We ran r²SCAN+U on orthorhombic NaCdCrF5 (Pmmm, #47) and found that its formation energy per atom is -2.53 eV/atom. When AcIr2BeB (Fdd2) is calculated with PBE, the formation energy per atom is -0.66 eV/atom.